Calculations on the Zr-Ta-Nb-Co compound ZrTaNb$_2$Co$_2$ (No. 42) with DFT (r2SCAN) yield a formation energy of -0.09 eV per atom.
With DFT (r2SCAN), we obtain for Ba$_2$NiPd$_3$Sb$_4$ (barium nickel palladium antimonide) (No. 115) a width of hyperbolic range of 0.00 eV and a mean interband ε2 from 800 to 2500 nm of 26.
With DFT (r2SCAN), we obtain for AgRh$_5$S$_8$ (silver rhodium sulfide) (No. 216) a shear modulus of 27.7 GPa, a Young's modulus of 77.0 GPa, a Poisson ratio of 0.39, a density of 5.88 g/cm³, a hydrostatic bulk modulus of 117 GPa and a universal anisotropy index of 0.00.
Calculations on ZnBeTe$_2$ (zinc beryllium telluride) (No. 156) with r2SCAN+rVV10 shifted to the HSE06 gap yield a refractive index at long wavelengths of 2.66, an electronic permittivity of 7.05, a refractive index at 589 nm of 2.84, a birefringence at long wavelengths of 0.062, a birefringence at 589 nm of 0.078 and an onset of direct absorption at 1 per μm of 3.00 eV.
Calculations on Bi6US12 (R-3) with r2SCAN+rVV10 yield an energy above hull of 105 meV/atom, a cohesive energy of 3.61 eV/atom, a density of 6.36 g/cm³ and a formation energy with spin-orbit coupling of -0.448 eV/atom.
Calculations on the Ba-Zn-In compound BaZnIn (No. 194) with DFT (r2SCAN) yield a states at the Fermi level per eV per atom of its element (Ba 5d) of 0.26, a states at the Fermi level per eV per atom of its element (Zn 3d) of 0.004, a states at the Fermi level per eV per atom of its element (In 5s) of 0.012 and a states at the Fermi level per eV per atom of its element (In 5p) of 0.38.
With r2SCAN+rVV10, we obtain for Pr$_4$N$_2$Te$_3$ (No. 62) an electrons per atom (filled shells, Pr 5d) of 1.7, a band centre from the valence band top (filled shells, Pr 5d) of -2.66 eV, an electrons per atom (filled shells, N 2p) of 3.9, a band centre from the valence band top (filled shells, N 2p) of -2.31 eV, an electrons per atom (filled shells, Te 5s) of 1.7 and a band centre from the valence band top (filled shells, Te 5s) of -10.79 eV.
Calculations on the La-Mg-Ir-Ag compound La$_2$Mg$_4$IrAg (No. 38) with DFT (r2SCAN) (remark: metallic, and in good metals electrons carry most of the heat) yield a bulk over shear modulus of 2.76, a longitudinal sound speed of 3.78 km/s, a transverse sound speed of 1.87 km/s, a mean sound speed of 2.10 km/s, a Debye temperature of 217 K and a minimum lattice thermal conductivity of 0.50 W/(m K).